Calculations on In5Rh6Ta (Cmmm) with r²SCAN yield a density of 11.59 g/cm^3, a signed distance to the hull of all other phases (positive above) of 3 meV atom⁻¹, a cohesive energy of the solid of 4.92 eV atom⁻¹ and a total DOS at the Fermi energy of 0.35 per eV per atom. With r²SCAN+U, we obtain for Fe11Mn13O32 (P-1) a shear elastic modulus of 57 GPa and an E of 153 GPa. Calculations on CdMgTe2 (P-4m2) with HSE yield an a-axis lattice thermal conductivity at 300 K (BTE, HSE06) of 6.68 W m-1 K-1, a phononic thermal conductivity κph parallel to the crystallographic b axis at 300 K from the BTE at the HSE06 level of 6.68 W m-1 K-1, a HSE06 lattice thermal conductivity κ_lat in the c direction at 300 K from the phonon Boltzmann equation of 5.69 W m-1 K-1, a Λ50 at 300 K (phonon BTE, HSE06) of 110.5 nm, an orientation-averaged phonon thermal conductivity at 300 K excluding phonon-isotope scattering (BTE with the HSE06 hybrid functional) of 6.52 W m-1 K-1 and a four-phonon scattering fraction for heat-carrying phonons at 300 K (BTE, HSE06) of 20.5 %. With r²SCAN, we obtain for the (012) surface plane of BaSb2Zn2 (Pnma) a surface energy σ of 0.53 J/m^2. Calculations on Lu2O6W (P42/mnm) with r²SCAN yield a bulk modulus B0 of 188 GPa. With r²SCAN+rVV10, we obtain for stannite Ag2CdGeSe4 (I-42m) an E_form of -0.34 eV atom⁻¹. With r²SCAN+rVV10, we obtain for Ba2Bi4Cd3 (Cmce) a magnetic moment per atom of 0.00 μ_B/atom. With Boltzmann equation in r²SCAN, we obtain for AcAgOS (P4/nmm) a mean ratio of phonon line width to phonon frequency at 300 K (DFT-BTE, r2SCAN) of 9.45 %. Calculations on DyZn5 (P6/mmm) with r²SCAN yield a second-highest principal plasma energy divided by the highest of 0.87, an α_sol (flat surface) of 41 %, a T_vis (daylight, 200 nm thick film) of 0.00 %, a −Re(ε)/Im(ε) at a wavelength of 555 nm of 0.00, a R at 555 nm of 54 % and a difference in %R between polarizations (λ = 555 nm) of 7 points. With r²SCAN+rVV10, we obtain for Mg3CdS4 (P-43m) a computed bandgap energy of 3.27 eV. Calculations on CTh2 (R-3m) with the Boltzmann equation for a metal (on r²SCAN's electron-phonon coupling, with PBEsol's spin-orbit correction) yield a conduction-electron mean free path at 300 K calculated with r2SCAN plus any correction for spin-orbit interaction of 2.4 nm, a phonon contribution to the electrical resistivity at 300 K at the r2SCAN level, with any spin-orbit coupling (SOC) correction included of 48.78 uOhm cm, a r2SCAN square-wire resistivity ρ (w = 8 nm, T = 300 K, any SOC correction included) of 53.0 uOhm cm, a Drude relaxation time at 300 K (r2SCAN, with any spin-orbit correction) of 5.4 fs, a ratio of the largest to the smallest principal resistivity of 1.54 and a phonon-limited resistivity along the most conductive direction at 300 K of 43.10 uOhm cm. Calculations on P3Rb2 (Fmmm) with HSE yield a valence band complexity factor Nv*K* from HSE06 of 1.1, a minimum effective mass of holes over all directions at the HSE06 level of 0.49 m_0, a mh* in the heaviest direction (HSE06) of 1.40 m_0, a minimum vertical separation between the two highest valence bands near the VBM (HSE06) of 0.77 eV, an assured p-type complexity factor at the HSE06 level of 1.1 and an assured m*_DOS,h (HSE06) of 0.83 m_0. Calculations on Rb3Ga2As2 (Immm) with LDA yield a magnetic moment per atom of 0.00 μ_B/atom. Calculations on AlInMgS4 (I-4) with r²SCAN+rVV10 with the gap of HSE06, with independent particles yield a max. principal RI (λ = 1550 nm) of 2.16. With r²SCAN, from the optical spectrum, we obtain for ω-Hf a conduction-electron plasma energy of 3.59 eV. With r²SCAN, we obtain for the (113) surface plane of Au3BaMg5 (Cmcm) a surface energy σ of 0.72 J/m^2.